Calculated properties

1. AgAlZr, (001) thin film, thickness ≈ 11 Å, indices referred to the ordered cell: optB86b-vdW electron work function 4.16 eV
2. Ag6LaSr2, (10-10) thin film, approximately 14 Å in thickness, {11-20}-oriented in the parent hexagonal frame, copper in place of the outermost silver: r²SCAN electron work function 3.02 eV